First-principles data

Task: estimate the HSE06 hybrid DFT result for AgNaF3 (Cc, No. 9).
Answer: computed VBM–CBM gap 2.5 eV

Q: What does r2SCAN meta-GGA give for Fe2IrTcO8 (P-1)?
A: The total magnetic moment per atom is 0.0 μB per atom.

Q: What does r2SCAN meta-GGA give for PtFe7N (I-4m2, No. 119)?
A: The volume is 12 Å^3/atom.

Task: estimate the HSE06 hybrid DFT result for GdRbTeS (Pmmn, No. 59).
Answer: volume 34 Å^3/atom

Q: What does r2SCAN+rVV10 give for caesium magnesium bromide (CsMgBr3) (P6_3/mmc, No. 194)?
A: The compression modulus is 18 GPa.

Q: What does r2SCAN meta-GGA give for potassium metaaluminate (KAlO2) (P2_12_12_1, No. 19)?
A: The mass density is 2.85 g/cm^3, the energy relative to competing phases is -147 meV per atom and the atomization energy per atom is 5.34 eV per atom.

Task: estimate the r2SCAN+U result for Co3K3GeO8 (P-4, No. 81).
Answer: mass density 3.44 g/cm^3

Task: estimate the r2SCAN+rVV10 result for Pd3BaAs2Te2 (R-3m, No. 166).
Answer: volume 27 Å^3/atom

Q: What does r2SCAN meta-GGA give for WLi2S4 (I-4, No. 82)?
A: The volume is 23 Å^3/atom.

Task: estimate the r2SCAN meta-GGA result for Cs2CdIBr3 (Cc).
Answer: volume 45 Å^3/atom

Task: estimate the r2SCAN+D4 result for Ir2RhTe3Cl3 (C2/m, No. 12).
Answer: mass density 7.57 g/cm^3 and energy relative to competing phases 42 meV per atom

Task: estimate the r2SCAN+rVV10 result for NbSeSCl2 (Cm).
Answer: heat of formation -1.2 eV per atom